First-principles data

* RbCrF6 (space group R-3), -3.6% biaxial strain in the (0001) plane: GGA-PBEsol average volume per atom 14.6 Å³/atom
* HfNb2N (space group P4/nmm): r²SCAN (remark: doubtful: the average over energy may be far from the value at the Fermi level itself, and can even change the other way) density of states within about 0.2 eV of the Fermi energy 0.767 states/eV per atom
* In3PAsN (space group Imm2): PET-MAD-S 1.6 (machine-learned potential) (remark: without LO-TO splitting) highest-frequency Γ mode without LO–TO splitting 419 cm⁻¹
* Ca2SeF2 (space group Fmmm, no. 69): HSE average volume per atom 17.7 Å³/atom
* TiIrGeSi (space group P4mm, no. 99): PET-OMat-S (machine-learned potential) elastic stiffness coefficient c11 237.0 GPa, elastic stiffness coefficient c12 108.9 GPa, elastic stiffness coefficient c13 111.7 GPa, elastic stiffness coefficient c33 174.7 GPa, elastic stiffness coefficient c44 -35.41 GPa
* MgAu2Ga (space group P4/mmm, no. 123): r²SCAN lowest optical-branch frequency at the BZ center (negative for an imaginary mode) 11.20 cm⁻¹
* magnesium sulfide (MgS) (space group R3m, no. 160), in the MgSe lattice: HSE computed minimum direct energy gap 3.800 eV
* CGeSi8 (space group R3m, no. 160): PET-MAD-S 1.6 (machine-learned potential) lowest optical-branch frequency at the BZ center (negative for an imaginary mode) 73.61 cm⁻¹